Calculated properties

* MnKRb2F6 (space group No. 139): r2SCAN+U magnetization M 0.40 μB per atom
* ThSb (space group Fm-3m), (100) surface: r2SCAN+rVV10 surface formation energy 0.83 J/m²